Calculated properties

BiCsN (space group C2/m, no. 12), +2% (010) biaxial strain; DFT-PBEsol; average DOS within approximately ±0.2 eV of the Fermi level: 0.574 states/eV per atom; energy difference ΔE with respect to the unstrained lattice: 1.658 meV per atom; direction-averaged in-plane stress σip (positive for tension): 0.332 GPa